DFT results

D022 Al₃Hf [#139], r2SCAN-optimized geometry by HSE06 + Boltzmann transport with a constant mean free path (remark: the same calculation in r2SCAN missed its lab check) => effective carrier density derived from the magnitude of the averaged Hall coefficient at 295 K 2.62 ×10²² cm⁻³, Hall-effect mobility at 295 K per nm of carrier mean free path 1.55 cm²/(V s)
sapphire (aluminum(III) oxide), interstitial Cu, charge +2, spin 1/2, about Ci symmetry, nucleus: Al with 6 O at 1.82 to 2.07 Å, 3.7 Å from the atom with the most spin, mean of 4 alike by HSE06 => ²⁷Al quadrupolar coupling constant 3.15 MHz, electric field gradient asymmetry parameter 0.66, net unpaired spin inside the atomic Voronoi polyhedron 0.002 electrons, site-projected net spin of p character (PAW sphere) 0.001 electrons
Mo(NH₂)F₄* → Mo(NH)F₄* + H* on the Mo/N-terminated β-Mo₂N(001) surface by RPBE//rev-vdW-DF2 => activation energy from the adsorbed reactant 1.35 eV
bond scission of adsorbed SiH₃CH₃ that gives CH₃* and SiH₃* on Si-terminated C54-type TiSi₂(111) by harmonic transition-state theory on rev-vdW-DF2 (remark: this method missed its lab check on barriers) => log10 of the forward rate constant in s⁻¹ at 200 °C 3.4, log10 of the forward rate constant in s⁻¹ at 300 °C 4.8, log10 of the forward rate constant in s⁻¹ at 400 °C 5.8, log10 k_b (s⁻¹ per site, unit coverages) at 300 °C 6.1, log10 γ at 300 °C, γ = reaction probability per gas-surface collision -7.4
metal–ferroelectric–metal stack (P4mm BaTiO₃ (001) film, TiN (001) electrodes, short-circuited), 16 cation planes thick, ending in TiO2 below and BaO above, rock-salt TiN strained to fit the film, abrupt single-domain model, polarized toward the top interface by RPBE on r2SCAN+rVV10 geometries (remark: not checked against measurements; the electrode is strained by up to 6.1%; carriers spilled into the film in r2SCAN+rVV10, so barriers and fields reflect a pinned band edge, not the interface) => electric field in the film perpendicular to the interfaces (positive in the polarisation direction) -0.6 MV/cm
β-gallium sesquioxide, interstitial O, charge state 0, at the O site coordinated by 3 Ga at 1.84–1.94 Å by r2SCAN (remark: such values missed their lab check, which had only other elements) => initial-state Ga 2p BE shift vs. pristine bulk (one atom, 1.9 Å from defect center) -0.02 eV, initial-state Ga 2p BE shift vs. pristine bulk (one atom, 2.4 Å from defect center) 0.24 eV, initial-state Ga 2p BE shift vs. pristine bulk (one atom, 2.5 Å from defect center) -0.06 eV, initial-state Ga 2p BE shift vs. pristine bulk (one atom, 2.8 Å from defect center) 0.07 eV, initial-state Ga 2p BE shift vs. pristine bulk (one atom, 3.1 Å from defect center) 0.04 eV
wurtzite Al0.67Sc0.33N with Ca on 6.25% of the cation sites and compensating vacancies on 2.08% of the N sites, stress-free, one quasi-random Al29Sc16Ca3N47 cell, single domain by LDA (remark: not checked against measurements) => piezoelectric constant e33 2.72 C m⁻², piezoelectric constant e31 -0.69 C m⁻², piezoelectric constant e15 -0.35 C m⁻², effective piezoelectric stress coefficient e31,f of a clamped film -2.57 C m⁻²
free-standing (011) slab of monoclinic (P21/c) HfO₂ with 8 cation layers, double-sided HCl adsorption, 1 per side per 37 Å² cell by r2SCAN+rVV10 (remark: not checked against measurements; sensitive to the arrangement of H; the k-mesh can miss a band edge) => ionisation energy (mean of both faces) 7.99 eV, χ (mean of both faces) 3.30 eV, calculated E_g (counting any surface states) 4.68 eV
loss of one H atom from adsorbed CH₃C(O)O to the Ru(101̄1) surface, leaving CH₂C(O)O* and H* by optB88-vdW//rev-vdW-DF2 (remark: the same calculation in rev-vdW-DF2 missed its lab check) => activation energy from the adsorbed reactant 0.83 eV
a-InGaZnO₄ model prepared by cooling at 270 K/ps, O atom (neighbours Ga at 1.78 Å (which has 3 O), Ga at 1.90 Å (4 O), In at 2.26 Å (5 O); 2.83 Å from the defect) at an O vacancy (charge +2; the missing O was bonded to 1 In, 1 Ga and 2 Zn; nearest metals In at 2.2 Å, Ga at 2.4 Å, Zn at 2.4 Å, Zn at 2.5 Å and In at 3.6 Å) by r2SCAN with half a core hole (remark: such values missed their lab check; a learned potential made the glass) => O K-edge absorption onset shift relative to the same atom without the defect -0.85 eV, E_centroid(with defect) − E_centroid(without defect) for the same atom's O K-edge absorption -0.23 eV
rutile TiO₂ with 1 Ti replaced by Al and 1 interstitial hydrogen in a supercell of 8 formula units, fully strained (110) epilayer on IrO₂, lowest-energy configuration sampled, SG P1, axes as in ideal rutile, a ≤ b by LDA (remark: the same calculation in r2SCAN+rVV10 missed its lab check; the cell is polar, so this may be a frozen ferroelectric's response; r2SCAN+rVV10 missed a lab check of how strain shifts anatase's soft mode; undoped rutile TiO2 comes out much too soft) => soft-mode wavenumber along a 143 1/cm, polar soft-mode frequency ω_SM along b 85 1/cm, soft-mode frequency (E ∥ c) 113 1/cm, soft-mode share of the a-axis lattice permittivity 0.19, fractional soft-mode contribution to ε_ion along b 0.17, Δε_soft/ε_ion along c 0.14
rutile TiO₂ codoped with 1 Nd_Ti and 1 Ta_Ti per 8 f.u., most stable of the configurations tested, unstressed P1 structure, axes as in ideal rutile with a ≤ b by LDA (remark: the same calculation in PBEsol on the r2SCAN+rVV10 structure missed its lab check; functionals give different forms of the rutile cell) => electronic dielectric constant along a 6.28, ε_∞ (E ∥ b) 6.25, clamped-ion dielectric constant in the c direction 7.21
gas-phase reaction Co(tmeda)Cl2 → CoCl2 + tmeda, tmeda: tetramethylethylenediamine by rev-vdW-DF2//PBE0-D3(BJ) (remark: not checked against measurements) => enthalpy of reaction at 298 K 186.5 kJ mol⁻¹
one tin atom on an unsupported, defect-free monolayer of 1T-PtSe₂ by HSE06+rVV10 on r2SCAN+rVV10 geometries (remark: not checked against measurements; a trap on the path costs more to leave) => energy barrier for passing through the monolayer from the landing site 1.55 eV
Si dangling bond back-bonded to three Si atoms near the HfO₂/Si(001) interface, 0.6 Å into the Si from interface 1, the upper (001) face of Si against HfO2, total charge +1, reaction: Si-H + H in a bond of the channel → bare Si + H2 by r2SCAN + harmonic transition-state theory (remark: one path at one site in one model; only H's modes are counted; no tunnelling; the same calculation in HSE06 missed its lab check) => KIE (k_H/k_D) of the forward reaction at 125 °C 3.4, KIE (k_H/k_D) of the forward reaction at 400 °C 2.1, H/D KIE for the reverse step at 125 °C 4.0, H/D KIE for the reverse step at 400 °C 2.7
clean Cu(111) surface, MoOCl4 adsorbed, at a gas pressure of 10 Pa, in a 0.88 nm² simulation cell by transition-state theory on optB88-vdW//r2SCAN+rVV10 (remark: not checked against measurements) => log10 of the equilibrium fractional coverage by the intact molecule at 250 °C, ignoring reactions 0.0